Fe3NTi (P4/mmm, tetragonal) by r2SCAN => crystallographic density D_x 6.77 g/cm³, cohesive energy per atom 5.33 eV per atom, electronic density of states at the Fermi level N(E_F) 0.452 per eV per atom
Ac2Au2SnZn (Pmma, orthorhombic) by r2SCAN => crystallographic density D_x 10.42 g/cm³, E_compound − E_competing phases 31 meV per atom, cohesive energy per atom 3.90 eV per atom, electronic density of states at the Fermi level N(E_F) 0.49 per eV per atom
CaSm3C (Pm-3m) by r2SCAN => crystallographic density D_x 5.79 g/cm³, electronic density of states at the Fermi level N(E_F) 1.02 per eV per atom
Ca3Fe2O6 (I4/mmm) by r2SCAN => crystallographic density D_x 4.01 g/cm³, E_compound − E_competing phases 31 meV per atom, cohesive energy per atom 5.50 eV per atom
MgMnSe2 (I-42d, tetragonal) by r2SCAN+rVV10 => crystallographic density D_x 3.89 g/cm³, E_compound − E_competing phases 29 meV per atom, cohesive energy per atom 3.84 eV per atom
CaPd2Si (R-3m, rhombohedral) by r2SCAN => crystallographic density D_x 6.02 g/cm³, E_compound − E_competing phases 118 meV per atom, cohesive energy per atom 4.47 eV per atom, electronic density of states at the Fermi level N(E_F) 0.50 per eV per atom
MoO7WZn (P21, monoclinic) by r2SCAN => crystallographic density D_x 6.18 g/cm³, cohesive energy per atom 5.54 eV per atom
CoF6K2 (Fm-3m, cubic) by r2SCAN+U => crystallographic density D_x 3.18 g/cm³, E_compound − E_competing phases -98 meV per atom
T2-B2Nb5Si by r2SCAN => crystallographic density D_x 7.52 g/cm³, E_compound − E_competing phases -25 meV per atom, cohesive energy per atom 6.88 eV per atom, electronic density of states at the Fermi level N(E_F) 0.37 per eV per atom
Cr4ReB3 (I4/mcm) by r2SCAN => crystallographic density D_x 9.02 g/cm³, cohesive energy per atom 5.20 eV per atom, electronic density of states at the Fermi level N(E_F) 0.68 per eV per atom
CoNbO4 (C2/m) by r2SCAN+U => crystallographic density D_x 5.08 g/cm³
Pt3Sn3Th2Zr (Cm, monoclinic) by r2SCAN => crystallographic density D_x 11.20 g/cm³, cohesive energy per atom 6.07 eV per atom